[PBEsol] Ti3Rh2Pd (110) surface (space group No. 123), 8.2 Å slab: work function = 4.27 eV
[PBEsol] TaTiWMo5 (space group No. 131): transverse speed of sound in a polycrystal = 2.982 km/s, elastic Debye temperature = 397.9 K
[HSE12s] CaMgYZn (110) surface (space group No. 99), 7.6 Å slab: calculated band gap = 0.00 eV
[LDA] Co2Ni3Cu (space group No. 123): net moment = 0.83 μB per atom
[PET-OMAD-S (machine-learned potential)] Hf2MoIn (space group P4/mmm): shear modulus (Hill average) = 48.89 GPa, Young's modulus (Hill average) = 129.0 GPa, elastic constant C11 = 182.7 GPa, elastic constant C12 = 99.66 GPa, elastic constant C13 = 97.87 GPa, elastic constant C33 = 131.3 GPa
[HSE06] AgZnGaS3 (010) surface (space group No. 8), 7.6 Å slab: mean distance to the nearest neighbour = 2.293 Å, distance between the film's outermost nuclei = 6.438 Å, shortest distance between two atoms = 2.191 Å
[HSE12s] Hf2CBi (space group No. 194): calculated band gap = 0.00 eV
[SG4] AgC4N3 (space group No. 46): calculated widest gap near the Fermi level = 3.533 eV, calculated gap between filled and empty levels = 3.533 eV
[HISS+SOC] Li2BiSbTe4 (space group No. 10): calculated widest gap near the Fermi level = 0.661 eV, calculated gap between filled and empty levels = 0.661 eV
[PBEsol] RuPd3Si3Ge (space group No. 6): calculated band gap = 0.00 eV
[HSE06+BSE] ZnSiO3 (space group No. 161): refractive index at 589 nm with excitons = 1.973 [measured: ZnSiO3 (amorphous): refractive index 1.65 (at 589 nm)]
[PBEsol+D3(BJ)] Cs2H2SSe (space group No. 1), neutral point defect V_{H} (next to 1 S), calculated in a cell of 36 atoms: calculated widest gap near the Fermi level = 2.524 eV, calculated gap between filled and empty levels = 0.126 eV